First-principles data

[DFT (r2SCAN)] GaZnSc (No. 62): cell volume per atom = 17 Å³ per atom
[DFT (r2SCAN)] Sr4As4O5Se5 (No. 5): enthalpy of formation = -1.7 eV per atom
[r2SCAN+rVV10] Li2Au2I5Br3 (P1), no spin: density ρ = 5.79 g/cm^3, atomization energy per atom = 2.47 eV per atom
[DFT (r2SCAN)] RbAsO2 (No. 57): net spin moment = 0.0 Bohr magnetons per atom